## Cs2NbBr2I4 in #139
rVV10 results
remark: doubtful: it includes the strain energy of another functional's geometry
enthalpy of formation: -1.4 eV per atom

## URh2Si2 in #139
GGA-PBEsol results
enthalpy of formation: -0.8 eV per atom